Formula	System	Method	Remark	Result
thermal ALD of Ni2Si on Ni-terminated δ-Ni2Si(100) (axes b < a < c) from NiCp2, then SiH3CH3	doses: 10 Pa for 2 s then 100 Pa for 10 s, with 5 s purges	a mean-field microkinetic model on rev-vdW-DF2 (worse than guessing on published processes)	this model missed its lab check; the model has no sink for the precursor's carbon, so any that stays limits growth; saturation is unsure, as dense layers rebuild the surface; no growth of Ni2Si, with solid C favoured; that may be false, as this functional puts deposition too far uphill; not yet steady	net growth per cycle (GPC) of Ni at 200 °C 0.0054 atoms/nm²; net growth per cycle (GPC) of Si at 200 °C 0.011 atoms/nm²
thermally activated (plasma-free) ALD of NiSi₂ on NiSi₂(111) with Si termination, half-cycles in the order Ni(CO)₄, SiH₂I₂	doses: 10 Pa for 2 s then 100 Pa for 10 s, with 5 s purges	a mean-field microkinetic model on r2SCAN+rVV10//rev-vdW-DF2 (worse than guessing on published processes)	this model missed its lab check; growth from the precursor alone may be false; the model has no sink for the precursor's carbon, so any that stays limits growth; saturation is unsure, as dense layers rebuild the surface; no growth of NiSi2, with solid SiO2 favoured; that may be false, as this functional puts deposition too far uphill	net growth per cycle (GPC) of Ni at 100 °C 0.00 atoms/nm²; net growth per cycle (GPC) of Si at 100 °C 0.00 atoms/nm²
thermal atomic layer deposition of NiSi on the Ni/Si-terminated (111) surface of NiSi by sequential exposure to Ni(acac)2 and SiH₃N(CH₃)₂	doses: 10 Pa for 2 s then 100 Pa for 10 s, with 5 s purges, acac: acetylacetonate	a mean-field microkinetic model on RPBE//rev-vdW-DF2 (worse than guessing on published processes)	this model missed its lab check; growth from the precursor alone may be false; the model has no sink for the precursor's carbon, so any that stays limits growth; saturation is unsure, as dense layers rebuild the surface; no growth of NiSi; that may be false, as this functional puts deposition too far uphill	net growth per cycle (GPC) of Ni at 300 °C 0.00 atoms/nm²; net growth per cycle (GPC) of Si at 300 °C 0.00 atoms/nm²; net growth per cycle (GPC) of Ni at 400 °C 0.00 atoms/nm²; net growth per cycle (GPC) of Si at 400 °C 0.00 atoms/nm²